Calculated properties

| crystal | symmetry | system | method | remark | result |
|---|---|---|---|---|---|
| monoclinic Pb6S5 | C2/m | (10-1) slab, top layer Pb6S5, then Pb6S5 | r2SCAN+rVV10 | - | workfunction 3.6 eV |
| Ba2Sn | Pnma | B on Sn's site | r2SCAN with HSE06 band edges | - | number of unpaired spins in charge state +2 1; number of unpaired spins in charge state +1 2; number of unpaired spins in charge state -1 0.00 |
| SiC | - | diffusion of interstitial Co, 4H, +1 charge state, unpaired electrons: 2 | CCSD(T) embedded in RPA+ | this method missed its lab check | E_mig (within the (0 0 1) plane) 2.15 eV |
| m-GaTe | - | H in an interstitial position, optimal growth conditions for forming the defect | r2SCAN+rVV10 with HSE06 band edges | - | defect formation energy ΔH_D,q (q = +1, E_F = E_V) 0.92 eV; defect formation energy ΔH_D,q (q = 0, E_F = E_V) 2.22 eV; defect formation energy ΔH_D,q (q = -1, E_F = E_V) 2.57 eV |
| GaAl3N4 | Pmn21 | C on N's site, site 2a at 0 0.17 0.39 | r2SCAN with HSE06 band edges | - | emission bandwidth at room temperature for electron capture by a center of charge 0 0.59 eV |
| monoclinic Cs2C2O4 | P21/c | N dopant on an O site, Wyckoff position 4e (0.23, 0.05, 0.33), at the chemical potential limit most favorable to the defect | r2SCAN with HSE06 band edges | - | defect formation energy ΔH_D,q (q = +1, E_F = E_V) -0.18 eV; defect formation energy ΔH_D,q (q = 0, E_F = E_V) 2.80 eV; defect formation energy ΔH_D,q (q = -1, E_F = E_V) 5.93 eV |
| cubic SrIr2 | Fd-3m | (100) slab, top layer Sr, then 2 Ir | r²SCAN | - | workfunction 2.4 eV |
| SrCu2GeS4 | P3221 | (10-10) surface, ending in half a plane of S over S and Cu, from the bulk band edges | HSE06 | - | electron affinity χ 3.2 eV |
| SrAu2S2 | I41/amd | interstitial Au | r2SCAN+rVV10 with HSE06 band edges | - | 0–0 transition energy for hole capture starting from charge state 0 1.66 eV; relaxation energy E_rel (hole capture, initial charge 0) 0.14 eV; E_em (radiative h⁺ capture, initial charge 0) 1.52 eV; emission FWHM at room temperature for hole capture in charge state 0 0.20 eV |
| orthorhombic Te2SeO7 | Pmn21 | C dopant on an O site, Wyckoff 2a, (x, y, z) = (0, 0.66, 0.56), μ_i fixed by the compound's decomposition products | r2SCAN+rVV10 with HSE06 band edges | further charges may be stable | defect formation energy ΔH_D,q (q = +2, E_F = E_V) 1.41 eV; defect formation energy ΔH_D,q (q = +1, E_F = E_V) 3.42 eV; defect formation energy ΔH_D,q (q = 0, E_F = E_V) 5.24 eV; defect formation energy ΔH_D,q (q = -1, E_F = E_V) 7.18 eV; defect formation energy ΔH_D,q (q = -2, E_F = E_V) 10.04 eV |
| BN0.625P0.375 | P63/mmc | random alloy | r2SCAN+rVV10 | The cell didn't keep the structure that is given, since its atoms moved up to 1.5 Å from their sites, the atoms of one kind of site moved 0.48 Å together and it was strained by 20%, so its values are those of a distorted form | ΔE_mix 242.4 meV per atom; Ω (regular solution model) 2.069 eV per shared site; crystallographic density D_x 1.92 g cm⁻³; excess volume relative to Vegard's law 22.6 % |
| MgZnSe2 | Pmn21 | Mg vacancy | HSE06 | further charges may be stable | trap level E_t − E_v (2+/0) 0.77 eV; trap depth E_c − E_t (2+/0) 2.21 eV; acceptor ionization energy (0/1-) 1.00 eV; trap depth E_c − E_t (0/1-) 1.98 eV; trap level E_t − E_v (1-/2-) 1.11 eV; trap depth E_c − E_t (1-/2-) 1.87 eV |
| hexagonal SrHgSn | P63mc | (10-12) slab, top layer Sn, then Hg and 2 Sr | r²SCAN | - | workfunction 3.7 eV |
| hafnon (HfSiO4) | - | Si vacancy defect neighboring a P dopant on a Si site | r²SCAN | P_Si–v_Si can rearrange into a lower defect; v_Si can rearrange into a lower defect | E_b for (P_Si–Vac_Si)[0] from P_Si[1+] + Vac_Si[1-] (positive = bound) 0.34 eV |
| triclinic Bi25GaO39 | P1 | Bi vacancy defect, Wyckoff 1a (0.25, 0.07, 0.58), at the chemical potential limit that most favors the defect | r2SCAN with HSE06 band edges | further charges may be stable | defect formation energy ΔH_D,q (q = -3, E_F = E_V) 6.35 eV |
| BaMn3(P2O7)2 | P21/c | (10-1) surface, ending in half a plane of O over Mn, half a plane of O, half a plane of O, P, half a plane of O and O, from the bulk band edges | r2SCAN+U | - | E_vac − E_VBM 5.9 eV |
| orthorhombic BaZnTe2O7 | Ama2 | neutral Zn vacancy defect, in the zinc-rich limit | r²SCAN | - | Δμ_tot 0.0 μB |
| tetragonal FeB | I41/amd | (001) slab, top layer Fe, then B | r²SCAN | - | local magnetic moment of the topmost Fe atoms 1.79 μB |
| rhombohedral AlF3 | - | Ti dopant on an Al site | HSE06 | - | emission bandwidth at room temperature for electron capture by a center of charge +1 0.92 eV |
| monoclinic ordered CdSiAs0.5P1.5 | C2 | (11-1) slab, top layer P, then Si, from the bulk band edges | HSE06 | - | E_vac − E_VBM 5.7 eV |
| orthorhombic CsAlBr4 | Pnma | (001) slab, top layer Br, then Br and CsBr2 | r2SCAN+rVV10 | - | energy of occupied surface states above the valence band maximum 0.22 eV; scalar surface stress ½ Tr f (positive if tensile) 0.1 N/m |
| monoclinic C6H8CdI2N4 | C2/c | (001) slab, top layer H, then CH, from the bulk band edges | r2SCAN+rVV10 | - | E_vac − E_VBM 5.2 eV |
| rock-salt YN | Fm-3m | (110) slab, top layer YN, then YN, from the bulk band edges | HSE06 | - | electron affinity χ 2.5 eV |
| monoclinic Ti2Ta2C3 | C2/m | C vacancy diffusion, path: the easiest | r2SCAN on a learned potential's paths | - | migration barrier 4.23 eV |
| monoclinic AgGaTeSe | Cc | Si dopant on a Ga site, optimal growth conditions for forming the defect | r2SCAN+rVV10 with HSE06 band edges | further charges may be stable | defect formation energy ΔH_D,q (q = +1, E_F = E_V) 0.06 eV; defect formation energy ΔH_D,q (q = -1, E_F = E_V) 2.45 eV |
| delafossite CuRhO2 | R-3m | C on O's site | DD-RSH-CAM | further charges may be stable | acceptor ionization energy (0/1-) 1.08 eV; trap depth E_c − E_t (0/1-) 1.51 eV; trap level E_t − E_v (1-/2-) 1.93 eV; trap depth E_c − E_t (1-/2-) 0.66 eV |
| beta-Ga2O3 | - | interstitial Ga neighboring an Al dopant on a Ga site | HSE06 | shallow levels aren't counted | most positive stable net charge 3 e; lowest stable charge state q_min 1 e |
| tetragonal NdBi2O4I | P4/mmm | Nd vacancy defect, optimal growth conditions for forming the defect | r2SCAN with HSE06 band edges | - | formation energy with the Fermi level at midgap 4.88 eV |
| Cu2BeSiTe4 | I-42m | Sm on Cu's site, in the growth that favours it most | r2SCAN+rVV10 with HSE06 band edges | further charges may be stable | defect formation energy ΔH_D,q (q = +2, E_F = E_V) 2.71 eV; defect formation energy ΔH_D,q (q = +1, E_F = E_V) 2.93 eV; defect formation energy ΔH_D,q (q = 0, E_F = E_V) 3.25 eV |
| hexagonal LiMg4Os2H13 | P63/mmc | H vacancy defect, 2b (0, 0, 0.25) | r2SCAN with HSE06 band edges | further charges may be stable | emission FWHM at room temperature for hole capture in charge state 0 0.66 eV |
| C | Fd-3m | Ge on C's site next to S on C's site | HSE06 | - | trap level E_t − E_v (2+/1+) 2.30 eV; trap depth E_c − E_t (2+/1+) 3.00 eV; trap level E_t − E_v (1+/0) 3.38 eV; donor ionization energy (1+/0) 1.92 eV; acceptor ionization energy (0/1-) 5.01 eV; trap depth E_c − E_t (0/1-) 0.30 eV |
| m-HfO2 | - | C dopant on an O site neighboring a C dopant on an O site | r²SCAN | C_O–C_O(+6) may not be converged; a level of C_O–C_O may be missing | E_b for (C_O–C_O)[6+] from C_O[3+] + C_O[3+] (positive = bound) 2.02 eV |